DFT results

| Compound | Space group | Theory | Result |
|---|---|---|---|
| berthierite (FeSb2S4) | Pnma | GGA-PBEsol | spin moment of Fe 0.00 μB |
| CsLu7S11 | Cmce | revPBE+D3 | formation energy -2.09 eV per atom |